Simulation summary

Formula, Space group, Method, Density of states at the Fermi level [per eV per atom]
Co2BeGe, "Fm-3m, no. 225", r2SCAN, 0.29
NbV4Mo3, "Pmmm, no. 47", r2SCAN, 1.02
Zr3Ni2RhAl3, P-62m, r2SCAN, 0.57
Ti2VMo6, "C2/m, no. 12", r2SCAN, 0.76
V3Cr8Al, "P3m1, no. 156", r2SCAN, 0.61
Cu2FeGa, P4/mmm, r2SCAN, 0.50
Fe6Ni5Ir, "Cmmm, no. 65", r2SCAN, 0.71
WNiRh, "Imm2, no. 44", r2SCAN, 0.67
LaScS2, "R-3m, no. 166", r2SCAN, 0.46
Ti2V2Rh, "I4/mmm, no. 139", r2SCAN, 0.84
CrFe14Ga, "Cmmm, no. 65", r2SCAN, 0.56
VPt12In3, "P4/mmm, no. 123", r2SCAN, 0.72